DFT results

rev-vdW-DF2 gives the band of the Si-P stretch of PH2 bonded to Si (mixed with the motion of the slab's own bonds; one mode per cell) at the reacting site after the step PH3(g) → PH2* + H* (at two neighbouring top atoms (bare Si and bare Si)) on Si(111) slab with H atoms on the remaining surface sites (slab model with a cell area of 1.2 nm²) (remark: the product may have lower forms) a harmonic vibrational frequency of 443 cm-1.

PBEsol gives the band of the antisymmetric Si-O stretch of O bonded to two Si (mixed with the rock of CH3 bonded to N; one mode per cell) at the reacting site after the step O-H* + SiMe3(NMe2) → O-SiMe2(NMe2)* + CH4 on amorphous SiO<sub>2</sub> surface carrying 4.1 × 10¹⁴ OH/cm² (slab model with a cell area of 1.5 nm²) (remark: such values missed their lab check in r2SCAN+rVV10; one small patch, and a learned potential made the glass; the product may have lower forms) a harmonic vibrational frequency of 1091 cm-1.